B3LYP-D4/C-PCM gives the intermediate in the aqueous oxidation of the Si-Sb bond of SiF3-SbH2 (a cluster model of antimony-doped silicon) by HO2⁻ (3 further explicit waters, etchant at 1 mol/L, multistep oxidation; at this point: adduct) a r(Si–Sb_leaving) of 2.625 angstrom, a Si–O distance to the incoming group of 1.769 angstrom and an angle θ between the newly formed bond and the bond to the leaving group (LG) of 86 degrees.